First-principles data

Ta2O6(NO) (space group P4mm); r2SCAN+rVV10; maximum local magnetic moment 0.20 Bohr magnetons; net magnetization 0.09 T; modulus of the electron spin polarization P(E$_F$) 98 %; energy of the lowest non-ferromagnetic order relative to the ferromagnetic state 7 meV per magnetic atom
BiSbSe$_4$ (space group C2/m, No. 12); r2SCAN+rVV10; D$_{calc}$ 6.02 g cm⁻³; decomposition energy (negative if stable) 35 meV per atom; cohesive energy E$_c$ 2.96 eV per atom
Pt$_2$CoMg (space group P4/mmm, No. 123); DFT-PBEsol; mean atomic volume 14.2 Å³/atom
MoWO$_6$ (space group P2$_1$2$_1$2$_1$, No. 19); DFT-HSE06; mean atomic volume 16.9 Å³/atom
Zn$_2$Y$_2$Se$_5$ (space group P$\bar{4}$m2, No. 115); r2SCAN+rVV10; ΔE$_f$ -1.57 eV per atom
Ni$_2$Mn (space group I4$_1$/amd, No. 141); DFT-r2SCAN (remark: the magnetic order is undecided); maximum local magnetic moment 3.56 Bohr magnetons; net magnetization 1.65 T; modulus of the electron spin polarization P(E$_F$) 35 %; energy of the lowest non-ferromagnetic order relative to the ferromagnetic state 2 meV per magnetic atom
VTi$_3$Mg$_2$N$_6$ (space group P2/c, No. 13); DFT-r2SCAN; ΔE$_f$ -1.59 eV per atom
FeSb$_3$O$_6$ (space group P$\bar{1}$, No. 2); r2SCAN+U+rVV10; D$_{calc}$ 5.23 g cm⁻³; decomposition energy (negative if stable) 65 meV per atom
VMnO$_3$-I; r2SCAN+U; D$_{calc}$ 4.82 g cm⁻³; decomposition energy (negative if stable) 13 meV per atom
MgTe (magnesium telluride) (space group Fm$\bar{3}$m, No. 225), (100) slab; r2SCAN+rVV10; surface energy per unit area 0.41 J/m^2
Ag2Ir2O5 (space group R-3m); DFT-r2SCAN; mean atomic volume 12.9 Å³/atom
Ni$_3$Co$_3$P$_2$S (space group P$\bar{6}$2m, No. 189); DFT-r2SCAN; occupied Ni d-band center -2.96 eV